rev-vdW-DF2 run on elementary step cyclo[C(CHO)CHCHCHCH]* → cyclo[C(CO)CHCHCHCH]* + H* on the Rh(100) surface finished: dTS(C-H), breaking bond = 1.58 angstrom, transition-state imaginary-mode wavenumber with immobile slab atoms, sign dropped = 743 1/cm, total net Bader charge of the adsorbed species in the TS geometry = -0.55 e, ZPE correction to the forward barrier = -0.17 eV
rev-vdW-DF2 run on the reaction Ir(EtCp)(cod)* → Ir(cyclo[CCH2CH2CHCHCH2CH2CH])(EtCp)* + H* on Ir(211) precovered with 7.7 CO per nm², 1.82 nm² cell, cod: 1,5-cyclooctadiene (remark: the barrier may be too high, as the path starts above the reactants' lowest state) finished: dTS(C-H), breaking bond = 1.65 angstrom, transition-state imaginary-mode wavenumber with immobile slab atoms, sign dropped = 687 1/cm, total net Bader charge of the adsorbed species in the TS geometry = 0.63 e, ZPE correction to the forward barrier = -0.15 eV